Calculated properties

formula  system  functional  remark  result
Mo(110) bearing 0.9 terrace O per nm²  etch step *Mo + *O → MoO(g) (the Mo is an adatom, and takes O from the terrace), 1.12 nm² cell  transition-state theory on rev-vdW-DF2//r²SCAN+rVV10  not checked against measurements; a higher saddle may lie on the way; the products lie above the transition state  log10(k [s⁻¹]) of the activated step at 25 °C -2.5; log10(k [s⁻¹]) of the activated step at 250 °C 4.0; log10(k [s⁻¹]) of the activated step at 600 °C 7.4
otherwise hydrogen-covered silicon (001)-(2×1) surface  reaction H2O(g) → OH* + H* (dissociative adsorption) at the two atoms of one dimer (bare Ge and bare Ge), 2.36 nm² cell  transition-state theory on r²SCAN+rVV10  this method missed its lab check on barriers  log10[k(800 °C)/s⁻¹], starting from the adsorbed state 9.5; log10[k(1000 °C)/s⁻¹], starting from the adsorbed state 9.9
clean (2×4)-reconstructed (001) surface of InP with mixed dimers  reaction PH2C(CH3)3(g) → PHC(CH3)3* + H* (dissociative adsorption; PHC(CH3)3 goes to the In atom and H to the P atom) at the two atoms of one dimer (bare In and bare P), 2.77 nm² cell  transition-state theory on ωB97M-V//r²SCAN+rVV10  r2SCAN+rVV10 missed its lab check on barriers  log10[k(400 °C)/s⁻¹], starting from the adsorbed state 2.7; log10[k(550 °C)/s⁻¹], starting from the adsorbed state 4.5; log10[k(700 °C)/s⁻¹], starting from the adsorbed state 5.8
β-Si$_3$N$_4$(0001) with mixed NH$_2$ (6.0 per nm²) and NH (6.0 per nm²) termination  reaction N-InMe2* + NH3 → N-InMe(NH2)* + CH4 (co-reactant's ligand exchange; following N-H* + InMe3 → N-InMe2* + CH4; the grafted In is bonded to one N and two NH2 of the surface), 1.50 nm² cell  transition-state theory on r²SCAN+rVV10  this method missed its lab check on barriers  log10[k(300 °C)/s⁻¹], starting from the adsorbed state 2.2; log10[k(400 °C)/s⁻¹], starting from the adsorbed state 3.7
Si(100)-2×1 surface with one NH$_2$ and one H per dimer and all NH$_2$ groups aligned on one side of the row  reaction NH2* + aniline → NHPh* + NH3 (surface group's replacement), 1.18 nm² cell  transition-state theory on HSE06-D3(BJ)//r²SCAN+rVV10  not checked against measurements  base-10 log of the elementary-step rate constant, in s⁻¹, from the adsorbed initial state at 100 °C -6.2; base-10 log of the elementary-step rate constant, in s⁻¹, from the adsorbed initial state at 200 °C -2.3; base-10 log of the elementary-step rate constant, in s⁻¹, from the adsorbed initial state at 300 °C 0.1; base-10 log of the elementary-step rate constant, in s⁻¹, from the adsorbed initial state at 400 °C 1.9
O-precovered Ru(0001) (0.25 ML, hcp hollows, 2×2 overlayer)  reaction Ru(dmbd)(CO)3 → C9H9O3Ru* + H* (dissociative adsorption; dmbd = 2,3-dimethylbutadiene), 1.01 nm² cell  transition-state theory on rev-vdW-DF2//r²SCAN+rVV10  r2SCAN+rVV10 missed its lab check on barriers; a higher saddle may lie on the way  log10[k(100 °C)/s⁻¹], starting from the adsorbed state -8.8; log10[k(200 °C)/s⁻¹], starting from the adsorbed state -4.2; log10[k(300 °C)/s⁻¹], starting from the adsorbed state -1.1; log10[k(400 °C)/s⁻¹], starting from the adsorbed state 1.0
hydroxylated hexagonal La2O3(0001), with 10.0 OH per nm²  reaction O-H* + ZrCp(NMe2)3 → O-Zr(C5H5)(NMe2)2* + HNMe2 (first ligand exchange), 1.20 nm² cell  transition-state theory on rev-vdW-DF2//r²SCAN+rVV10  r2SCAN+rVV10 missed its lab check on barriers  log10[k(100 °C)/s⁻¹], starting from the adsorbed state 9.7; log10[k(200 °C)/s⁻¹], starting from the adsorbed state 10.3; log10[k(300 °C)/s⁻¹], starting from the adsorbed state 10.6; log10[k(400 °C)/s⁻¹], starting from the adsorbed state 10.9
H-covered GaN(000-1)  reaction Mg(C5H5)2(g) + H* → MgC5H5* + C5H6(g) (exchange with a surface group; the molecule's C atom bonds to the surface group's H atom, and the rest of the molecule stays on the surface) at a surface N atom, H on three top atoms in four, 1.05 nm² cell  transition-state theory on HSE06-D3(BJ)//r²SCAN+rVV10  not checked against measurements; a lower path may exist  log k (base 10, s⁻¹) relative to an intermediate as the starting state, T = 700 °C 4.7; log k (base 10, s⁻¹) relative to an intermediate as the starting state, T = 900 °C 6.0; log k (base 10, s⁻¹) relative to an intermediate as the starting state, T = 1100 °C 6.9
OH-terminated SiO$_2$(101) (α-cristobalite, single silanols, 4.9 OH nm⁻²)  etch step (*O)3Si(SH) + HF(g) + H2O(g) → (*O)3SiF + H2O(g) + H2S(g) (HF replacing SH, with H2O as the proton's relay), 1.63 nm² cell  transition-state theory on HSE06-D3(BJ)//r²SCAN+rVV10 with a ωB97M-V cluster correction  r2SCAN+rVV10 missed its lab check on barriers  log base 10 of the per-second reaction rate constant of the adsorbed species at 25 °C -10.1; log base 10 of the per-second reaction rate constant of the adsorbed species at 250 °C -1.0; log base 10 of the per-second reaction rate constant of the adsorbed species at 600 °C 3.8
AlN (10$\bar{1}$0) surface, NH$_2$:Al = 1:1 and H:N = 1:1 in the top layer, NH$_2$ on Al and H on N  reaction N-H* + SiMe3(NMe2) → N-SiMe3* + HNMe2 (first ligand exchange), 0.93 nm² cell  transition-state theory on r²SCAN+rVV10  this method missed its lab check on barriers  log10[k(100 °C)/s⁻¹], starting from the adsorbed state -11.2; log10[k(200 °C)/s⁻¹], starting from the adsorbed state -6.2; log10[k(300 °C)/s⁻¹], starting from the adsorbed state -2.9; log10[k(400 °C)/s⁻¹], starting from the adsorbed state -0.5
hydroxylated β-Ga2O3(010), with 5.8 terminal OH and 5.8 bridging OH per nm²  etch step *Ga + *OH + HF(g) → *Ga-F + H2O(g) (HF turning OH into H2O), 1.37 nm² cell  transition-state theory on HSE06-D3(BJ)//r²SCAN+rVV10  not checked against measurements; the products lie above the transition state  log base 10 of the per-second reaction rate constant of the adsorbed species at 25 °C 9.0; log base 10 of the per-second reaction rate constant of the adsorbed species at 250 °C 10.7; log base 10 of the per-second reaction rate constant of the adsorbed species at 600 °C 11.6
Rh(111) with 9.1 F per nm² on its terrace  etch step *RhF3 + *F → RhF4(g) (the Rh is an adatom, and takes F from the terrace), 0.99 nm² cell  transition-state theory on RPBE//r²SCAN+rVV10  not checked against measurements; its electronic state is in doubt; r2SCAN+rVV10's magnetism here may be an artefact; the products lie above the transition state  log10(k [s⁻¹]) of the activated step at 25 °C 10.3; log10(k [s⁻¹]) of the activated step at 250 °C 11.3; log10(k [s⁻¹]) of the activated step at 600 °C 11.8
amorphous Al$_2$O$_3$ with 7.2×10¹⁴ F atoms/cm²  ligand transfer F* + AlCl(CH3)2 → CH3* + AlFCl(CH3), which hands CH3 to a top Al atom (originally bonded to 2 O and 2 F), 1.11 nm² cell  transition-state theory on RPBE//r²SCAN+rVV10  r2SCAN+rVV10 missed its lab check on barriers; a higher saddle may lie on the way; one patch of a glass that a learned potential made; the products lie above the transition state; the surface is metastable, as it has a lower form  log10 of the kinetic constant in s⁻¹ for the adsorbed molecule passing over the barrier at 150 °C 1.5; log10 of the kinetic constant in s⁻¹ for the adsorbed molecule passing over the barrier at 250 °C 3.6; log10 of the kinetic constant in s⁻¹ for the adsorbed molecule passing over the barrier at 350 °C 5.1
4H-SiC(0001) that is otherwise covered with H  reaction BH2* → BH* + H* (decomposition of an adsorbed fragment; the group's H moves to a surface Si atom that is two bonds from its site) at two neighbouring top atoms (Si-BH2 and bare Si), 0.98 nm² cell  transition-state theory on HSE06-D3(BJ)//r²SCAN+rVV10  r2SCAN+rVV10 missed its lab check on barriers  common logarithm of the reaction rate constant over the barrier (s⁻¹) at T = 1100 °C 10.5; common logarithm of the reaction rate constant over the barrier (s⁻¹) at T = 1350 °C 10.8; common logarithm of the reaction rate constant over the barrier (s⁻¹) at T = 1600 °C 11.1
Pt(111) bearing 3.7 terrace F per nm²  etch step *PtF + *F → PtF2(g) (the Pt is an adatom, and takes F from the terrace), 1.07 nm² cell  transition-state theory on RPBE//r²SCAN+rVV10  not checked against measurements; a higher saddle may lie on the way; its electronic state is in doubt; the products lie above the transition state  log10(k [s⁻¹]) of the activated step at 25 °C 7.5; log10(k [s⁻¹]) of the activated step at 250 °C 9.5; log10(k [s⁻¹]) of the activated step at 600 °C 10.5
bare monoclinic ZrO2(-111)  ligand transfer O* + NbF5 → O-NbF4* + F*, which hands F to a top Zr atom (originally bonded to 6 O), 1.33 nm² cell  transition-state theory on ωB97M-V//r²SCAN+rVV10  not checked against measurements; a higher saddle may lie on the way  log10 of the kinetic constant in s⁻¹ for the adsorbed molecule passing over the barrier at 150 °C 7.0; log10 of the kinetic constant in s⁻¹ for the adsorbed molecule passing over the barrier at 250 °C 8.1; log10 of the kinetic constant in s⁻¹ for the adsorbed molecule passing over the barrier at 350 °C 8.8
otherwise clean germanium(001)-2×1 with one tin atom bonded to the first atom as its dimer partner  reaction Cl* + H* → HCl(g) (recombinative desorption) at neighbouring atoms of two dimers in one row (Ge-Cl and Ge-H), 2.56 nm² cell  transition-state theory on RPBE//r²SCAN+rVV10  r2SCAN+rVV10 missed its lab check on barriers; the products lie above the transition state  common logarithm of the reaction rate constant over the barrier (s⁻¹) at T = 300 °C 2.7; common logarithm of the reaction rate constant over the barrier (s⁻¹) at T = 400 °C 4.2; common logarithm of the reaction rate constant over the barrier (s⁻¹) at T = 500 °C 5.3
hydroxylated monoclinic HfO$_2$($\bar{1}$11) surface with terminal and bridging OH densities of 2.3 and 2.3 nm⁻², respectively  reaction O-H* + O-Hf(C5H5)(NMe2)2* → (O)2Hf(C5H5)(NMe2)* + HNMe2 (later ligand exchange; following O-H* + HfCp(NMe2)3 → O-Hf(C5H5)(NMe2)2* + HNMe2; the grafted Hf is bonded to two O of the surface), 1.31 nm² cell  transition-state theory on r²SCAN+rVV10  this method missed its lab check on barriers; a higher saddle may lie on the way  common logarithm of the reaction rate constant over the barrier (s⁻¹) at T = 100 °C 2.9; common logarithm of the reaction rate constant over the barrier (s⁻¹) at T = 200 °C 5.1; common logarithm of the reaction rate constant over the barrier (s⁻¹) at T = 300 °C 6.6; common logarithm of the reaction rate constant over the barrier (s⁻¹) at T = 400 °C 7.7
H-covered Ge(001)-2×1  reaction H* + H* → H2(g) (recombinative desorption) at the two atoms of one dimer (Ge-H and Ge-H), 2.56 nm² cell  transition-state theory on r²SCAN+rVV10  this method missed its lab check on barriers  common logarithm of the reaction rate constant over the barrier (s⁻¹) at T = 300 °C -4.3; common logarithm of the reaction rate constant over the barrier (s⁻¹) at T = 400 °C -1.6; common logarithm of the reaction rate constant over the barrier (s⁻¹) at T = 500 °C 0.4
a-Ta$_2$O$_5$ with 4.7 OH/nm²  reaction O-H* + Ti(OiPr)4 → O-Ti(OiPr)3* + iPrOH (first ligand exchange), 1.27 nm² cell  transition-state theory on HSE06-D3(BJ)//r²SCAN+rVV10  r2SCAN+rVV10 missed its lab check on barriers; one patch of a glass that a learned potential made; the products lie above the transition state  log10[k(100 °C)/s⁻¹], starting from the adsorbed state 4.5; log10[k(200 °C)/s⁻¹], starting from the adsorbed state 6.3; log10[k(300 °C)/s⁻¹], starting from the adsorbed state 7.4; log10[k(400 °C)/s⁻¹], starting from the adsorbed state 8.2
bare InP(110) surface  reaction Ga (adatom) + In (top layer) → Ga (top layer) + In (adatom) (an adatom's exchange into the top layer), 1.47 nm² cell  transition-state theory on r²SCAN+rVV10  not checked against measurements  common logarithm of the reaction rate constant over the barrier (s⁻¹) at T = 400 °C 4.6; common logarithm of the reaction rate constant over the barrier (s⁻¹) at T = 550 °C 6.0; common logarithm of the reaction rate constant over the barrier (s⁻¹) at T = 700 °C 7.0